gaseous NC4H8⁺, singlet, rearranged, cation of: the neutral radical of the pyrrolidino ligand; ωB97X-D3(BJ); minimum interatomic separation between C and H 1.096 Å; shortest C-C distance 1.485 Å; minimum interatomic separation between C and N 1.279 Å
gaseous nPrCOOH⁺, doublet, rearranged, cation of: butyric acid; ωB97X-D3(BJ); minimum interatomic separation between C and H 1.095 Å; shortest C-C distance 1.490 Å; minimum interatomic separation between C and O 1.278 Å; minimum interatomic separation between O and H 0.980 Å
gaseous cyclo[C(CH2CH3)(SiI3)CHCHCHCH]; PBE0-D3(BJ); smallest C-H internuclear separation 1.080 Å; maximum carbon–hydrogen bond distance 1.09 Å; smallest C-C internuclear separation 1.350 Å; longest bonded C-C distance 1.53 Å; r(Si–C) 1.92 Å; smallest Si-I internuclear separation 2.430 Å
gaseous SiI3OC(CH3)(CHC(CH3)(O)); PBE0-D3(BJ); smallest C-H internuclear separation 1.080 Å; maximum carbon–hydrogen bond distance 1.09 Å; smallest C-C internuclear separation 1.370 Å; longest bonded C-C distance 1.48 Å; smallest C-O internuclear separation 1.270 Å; maximum carbon–oxygen bond distance 1.30 Å
gaseous iPr-dad, iPr-dad: 1,4-diisopropyl-1,4-diazabutadiene; PBE0-D3(BJ); smallest C-H internuclear separation 1.090 Å; maximum carbon–hydrogen bond distance 1.10 Å; smallest C-C internuclear separation 1.460 Å; longest bonded C-C distance 1.52 Å; smallest C-N internuclear separation 1.260 Å; maximum carbon–nitrogen bond distance 1.45 Å